At the HSE level, O vacancy in GeAt4O12 (P-1) (site 2i at 0.16 0.24 0.88) (remark: further charges may be stable) shows a transition level above valence band (+2/0) of 1.24 eV and a transition level below conduction band (+2/0) of 2.06 eV.
According to DD-RSH-CAM, H_i in perovskite TmLaO3 (remark: further charges may be stable; 4f levels left out) has a transition level above valence band (+1/-1) of 4.69 eV and a transition level below conduction band (+1/-1) of 3.06 eV.
At the r²SCAN+rVV10 with HSE06 band edges level, Li_Mg in Mg2TeSe (Cm) (2a site at (0.75, 0, 0.21)) (remark: further charges may be stable) shows a transition level above valence band (0/-1) of 0.79 eV and a transition level below conduction band (0/-1) of 2.22 eV.
According to HSE, Nb on Zr's site in ZrMo2O8 (C2/m) has a transition level above valence band (+1/0) of 3.74 eV, a transition level below conduction band (+1/0) of 0.69 eV, a transition level above valence band (0/-1) of 4.08 eV and a transition level below conduction band (0/-1) of 0.35 eV.